- monoclinic HfO2(-111) hydroxylated to 2.3 bridged and 2.3 terminal OH groups/nm², Ga atom (in C4H12GaN2; bonded to 2 N, and to 2 O of the surface) of the adsorbed product of the step O-H* + Ga(NMe2)3 → O-Ga(NMe2)2* + HNMe2, surface coverage 0.76 nm⁻²: HSE06 ΔSCF on r2SCAN+rVV10 geometries (remark: not checked against measurements; the product may have lower forms) core-level Ga 2p3/2 binding-energy shift (relative to Ga bonded to 3 N in gaseous Ga(NMe2)3) -0.36 eV
- pristine β-Ga2O3(010), surface Ga atom (bonded to H and 3 O; 0.1 Å above the adsorbate-free surface's top heavy atom) beside the adsorbed product of the step H2 → H* + H* (H2 dissociates at a bond to H), surface coverage 0.73 nm⁻²: HSE06 ΔSCF on r2SCAN+rVV10 geometries (remark: its lab check passed, but had no case like this; the surface is metastable, as it has a lower form; the product may have lower forms) ΔE_B(Ga 2p3/2) relative to the substrate line 0.02 eV
- clean GaAs(110), surface Ga atom (bonded to 3 As, and to O of the adsorbate; 0.5 Å below the adsorbate-free surface's top heavy atom; one of 2 alike) beside intact adsorbed O2, surface coverage 0.74 nm⁻²: r2SCAN ΔSCF on r2SCAN+rVV10 geometries (remark: its lab check passed, but had no case like this; a bond of the surface opens) ΔE_B(Ga 2p3/2) relative to the substrate line 0.26 eV, initial-state contribution to the Ga 2p3/2 core-level shift relative to the substrate peak -0.12 eV, relaxation contribution to the Ga 2p3/2 chemical shift with respect to the substrate peak 0.38 eV
- clean GaN(10-10), surface Ga atom (bonded to 3 N, and to Cl of the adsorbate; level with the adsorbate-free surface's top heavy atom; one of 2 alike) beside intact adsorbed ZrCl4, surface coverage 1.01 nm⁻²: HSE06 ΔSCF on r2SCAN+rVV10 geometries (remark: its lab check passed, but had no case like this) ΔE_B(Ga 2p3/2) relative to the substrate line 0.42 eV
- amorphous Si2N2O with 1.7 NH2, 3.4 OH and 3.4 NH per nm², Ga atom (bonded to 3 C, and to O of the surface) of intact adsorbed GaMe3, coverage 0.85 per nm²: PBEsol ΔSCF on r2SCAN+rVV10 geometries (remark: not checked against measurements; one small patch, and a learned potential made the glass; the surface is metastable, as it has a lower form) ΔBE(Ga 2p3/2) relative to Ga bonded to 3 C in GaMe3(g) -1.92 eV